Formula, Symmetry, Case, Method, Result
Sc4Zr3O12, P-1, (112) surface, r2SCAN meta-GGA, surface energy 0.99 J m-2
Ti6GaSb, Pm-3, -, DFT (PBEsol), elastic shear modulus 53 GPa; Young's modulus (Y) 140 GPa
O7SrV3, Pmmn, "double counting: fixed, bands: r2scan, kelvin: 600", "r²SCAN+DMFT at 600 K with a fixed double counting, paramagnetic", maximum persistent local magnetic moment along one axis in the paramagnetic state (DMFT) 1.00 Bohr magnetons; maximum root-mean-square z component of the instantaneous local moment in DMFT 1.62 Bohr magnetons
O6TaTi2, C2/m, -, r²SCAN+U, average volume per atom 10.7 Å³ per atom
Co2CuGd2, Immm, -, r2SCAN meta-GGA, magnetic moment per atom 2.52 μ_B/atom
Pm4Si3, I-43d, -, r2SCAN meta-GGA, crystal density 5.95 g/cm^3; decomposition energy (negative if stable) -8 meV atom⁻¹; electronic density of states at the Fermi level N(EF) 0.06 per eV per atom
Fe2Mn3Si3, P6_3/mcm, -, r2SCAN meta-GGA, magnetic moment per atom 1.61 μ_B/atom
GaNSc3, Pm-3m, -, r2SCAN meta-GGA, bulk modulus B 119 GPa
rock salt LaSb, -, -, the RPA on a second structure type (on r²SCAN's orbitals), random phase approximation (RPA) relative energy of the sphalerite-type structure 658 meV atom⁻¹; abs(ΔE_RPA) relative to the zincblende (ZB) phase 658 meV atom⁻¹
Ca2Ge2Ni, C2/m, -, r2SCAN meta-GGA, magnetic moment per atom 0.00 μ_B/atom
N5Y4Zr, I4/m, -, r2SCAN meta-GGA, crystal density 6.13 g/cm^3; decomposition energy (negative if stable) 9 meV atom⁻¹; cohesive energy 6.58 eV per atom; electronic density of states at the Fermi level N(EF) 0.15 per eV per atom
HfNi2O4, Fd-3m, -, r²SCAN+U, magnetic moment per atom 0.57 μ_B/atom
F6KLiTi, Pnma, -, HSE06 hybrid DFT, "computed smallest direct band-gap energy Eg,dir 6.93 eV"
MgNiO4Sn, P4_122, "double counting: following, bands: r2scan, kelvin: 600", r²SCAN+DMFT at 600 K, relative DMFT spectral weight of the magnetic ions at the poorer gap edge (taken as 0 for no gap or a gap set by a wide band) 0.00 %
monoclinic CrF3K, -, -, r²SCAN+U, bulk modulus B 55 GPa
Ag4Hg3Sn2Se9, P1, (01-1) surface, r²SCAN+rVV10, surface energy 0.37 J m-2